Calculated properties

Within r2SCAN, NbVSi [Pnma] is found to have a volume of 14.6 Å³ per atom.
Within r2SCAN, CoFe$_2$NPt [P4/mmm] is found to have a colour CIELAB (L*) of 77, a colour CIELAB (a*) of 2, a colour CIELAB (b*) of 0.00 and a colour CIELAB (C*) of 2.
BiBr$_8$Cd$_2$Cs [C2/m] was studied in r2SCAN+rVV10, where its volume equals 35.9 Å³ per atom.
GaMnRu$_2$ [P4/mmm] was studied in r2SCAN, where its mean Bader basin volume (Ru) equals 16.3 Å³, its mean Bader basin volume (Mn) equals 9.9 Å³ and its mean Bader basin volume (Ga) equals 11.0 Å³.
Bi$_2$O$_6$Sc [P321] was studied in r2SCAN, where its width of hyperbolic range equals 0.08 eV and its mean interband ε2 from 800 to 2500 nm equals 1.2.
Within r2SCAN, BPt$_5$Sc [P4/mmm] is found to have a colour CIELAB (L*) of 78, a colour CIELAB (a*) of -1, a colour CIELAB (b*) of -1 and a colour CIELAB (C*) of 2.
Within r2SCAN, C$_3$Hf$_2$Ta$_2$ [C2/m] is found to have a states at Fermi level with spin-orbit coupling of 0.24 per eV per atom and a cohesive energy with spin-orbit coupling of 7.99 eV/atom.
AuFNi [Pmn2$_1$] was studied in r2SCAN, where its plasma frequency equals 2.49 eV, its rms Fermi velocity equals 3.51 ×10⁵ m/s, its resistivity times mean free path equals 30.9 ×10⁻¹⁶ Ω m², its lowest plasma frequency equals 0.78 eV, its highest plasma frequency equals 3.62 eV and its resistivity times mean free path along best axis equals 13.8 ×10⁻¹⁶ Ω m².
CuGaMg$_3$Y$_3$Zn [P$\bar{6}$] was studied in r2SCAN, where its unscreened plasma energy of free electrons equals 3.15 eV, its least unscreened plasma energy over polarisations equals 2.58 eV, its lowest plasmon equals 12.50 eV, its plasmonic quality −ε1/ε2 at 633 nm equals 0.31, its sunlight absorbed by an opaque piece equals 38 % and its daylight through a 10 nm film equals 26 %.
Fe2NiZnN [Cmmm] was studied in r2SCAN (remark: metallic, and in good metals electrons carry most of the heat), where its bulk over shear modulus equals 2.25, its longitudinal sound speed equals 6.15 km/s, its transverse sound speed equals 3.25 km/s, its mean sound speed equals 3.63 km/s, its Debye temperature equals 488 K and its minimum lattice thermal conductivity equals 1.4 W/(m K).
SmCuO2 [R-3m] was studied in r2SCAN, where its electron effective mass equals 0.65 electron masses.
C8H8Br2F2 [P21/c] was studied in r2SCAN+rVV10, where its hole mass (at 7° from a) equals 4.5 m_e, its hole mass (along b) equals 6.4 m_e and its hole mass (at 7° from the normal to the ab plane) equals 39 m_e.